Computed values

compound, space group, case, functional, result
ordered ZrS₁.₇₅Se₀.₂₅, Cm, "two-dimensional crystal, 2-layer", rVV10, cleavage energy 0.41 J/m2
MnS₂, P-3m1, "two-dimensional crystal, 3-layer", HSE03, net magnetic moment 1.00 μB/atom
Sc2CuGe2, C2/m, -, MACE-MPA-0 (machine-learned potential), shear modulus (Hill average) 54.21 GPa; Young's modulus (Hill average) 135.6 GPa; Poisson's ratio (Hill average) 0.250; longitudinal speed of sound in a polycrystal 5.410 km/s; transverse speed of sound in a polycrystal 3.123 km/s; elastic Debye temperature 395.0 K
CaV₂O₆, C2/m, "vanadium-site Se, 1-in-6 replacement", HSE06, computed widest gap near the Fermi level 1.946 eV; computed gap between filled and empty levels 1.417 eV; net spin moment of the cell 1 μB; largest spin moment on one atom 0.175 μB